Within PET-OMAD-S (machine-learned potential), a neutral platinum antisite on the germanium site (site 2 of 3) in ordered PtGe0.375Si0.625 (space group Cm) (32-atom cell, from the pure elements) is found to have an E_form of 1.1 eV.

InGa2P2As (space group Cm) was studied in GGA-PBEsol, where its volume equals 23 Å3/atom.

Within PBE+D3(BJ), WMo3SeS5Te2 (space group Pm) is found to have an average distance d_avg from Se to the 3 nearest atoms of 2.544 Å and an average distance d_avg from S to the 3 nearest atoms of 2.405 Å.

A (11-20)-oriented surface of HfMoN2 (space group P-6m2) (4.4 Å film) was studied in revPBE, where its work function Φ equals 3.4 eV.

β-lithium metagallate was studied in LDA (remark: doubtful: it includes the strain energy of another functional's geometry), where its enthalpy of formation equals -2.2 eV/atom.

The (11-20) surface of In2CTe (space group R3m) (7.9 Å film) was studied in GGA-PBEsol, where its VBM depth below vacuum equals 4.9 eV.

Within GGA-PBE, a substitutional carbon impurity at the nitrogen site (site 1 of 2) in Sc5N4P (space group R-3m) (1 in 16) is found to have a density of states within about 0.4 eV of the Fermi energy of 0.160 states/eV per atom.

An ultrathin sheet of titanium(III) oxybromide (space group Pmmn) (1 layer) was studied in PBE+D3(BJ), where its density of states within about 0.2 eV of the Fermi energy equals 0.530 states/eV per atom.

A (010)-oriented surface of ordered Ge0.5Si0.5O2 (space group Cmmm) (12.3 Å film) was studied in MS2, where its VBM depth below vacuum equals 8.0 eV.

Within PBE0@PBE, a (100)-oriented surface of Ga2AlNP2 (space group Imm2) (3.6 Å film) is found to have a calculated E_gap of 2.7 eV.

Within GGA-PBE, a neutral titanium vacancy in cubic perovskite strontium titanium trioxide (40-atom cell) (remark: doubtful: the moment doesn't fit the electron count, so bands are partly filled on this k-mesh) is found to have a cell spin magnetic moment of 3.331 μ_B and a max. atomic spin moment ms of 0.453 μ_B.

A (110)-oriented surface of gallium monoarsenide (4.0 Å film) was studied in GGA-PBE (remark: doubtful: it includes the strain energy of another functional's geometry), where its surface formation energy equals 0.5 J/m². Experiment gives it a surface energy of 0.76 J/m² (single crystal, (110) face, double cantilever beam).

A (110) film of CoGa (about 12 Å thick, with Al for the outermost Ga) was studied in GGA-PBE, where its mean NN distance equals 2.454 Å, its vertical height h between the lowest and highest atoms equals 10.38 Å and its nearest-neighbour distance from a substitution site to the rest of the slab equals 2.512 Å.

A sheet of In2SeS (space group P63mc) (3 layers) was studied in PBE+D3(BJ), where its energy of cleavage equals 0.3 J/m².

Within GGA-PBEsol, Li4Co3OF8 (space group Cm) is found to have a max. atomic spin moment ms of 2.538 μ_B.

A neutral selenium vacancy (site 4 of 4) in ordered W0.75Mo0.25Se2 (space group P-6m2) (36-atom cell) was studied in HSE06@PBE, where its calculated maximum gap around the Fermi energy equals 1.175 eV and its calculated energy gap between occupied and unoccupied states equals 1.175 eV.

The (100) surface of TiNiGe2 (space group Pmn21) (5.8 Å film) was studied in MACE-MPA-0 (machine-learned potential), where its surface formation energy equals 1.2 J/m².

The (110) surface of ZrPtGe (space group F-43m) (10.8 Å film) was studied in HSE, where its calculated E_gap equals 0.4 eV.

Within PET-OMAD-S (machine-learned potential), a (11-20)-oriented surface of HgZnSeTe (space group P3m1) (8.6 Å film) is found to have a surface formation energy of 0.2 J/m².

Within GGA-PBE, hexagonal molybdenum monophosphide (remark: doubtful: it includes the strain energy of another functional's geometry) is found to have an enthalpy of formation of -0.7 eV/atom.

N substituting for C (site 1 of 4) in HfSi5C4Ge2 (space group Pmm2) (25% N) was studied in GGA-PBE, where its cell length a equals 3.385 Å, its cell parameter along the b axis equals 3.453 Å, its lattice constant c equals 14.80 Å, its mean dopant-site bond length (CN = 4) equals 1.950 Å and its per-atom volume change ΔV/V0 equals -0.223 %.

Si3CGe2 (space group P3m1) was studied in MACE-MPA-0 (machine-learned potential), where its enthalpy of formation equals 0.3 eV/atom.

Within HSE, a (0001)-oriented surface of trilithium bismuthide (space group P63/mmc) (16.9 Å film) is found to have a conduction band minimum below the vacuum level of 2.2 eV.

Within GGA-PBE, a (111)-oriented surface of dicesium tin hexaiodide (space group Fm-3m) (13.9 Å film) is found to have a mean NN distance of 3.178 Å, a film thickness t from the outermost nuclear positions of 10.32 Å and a minimum distance between any two atoms of 2.899 Å.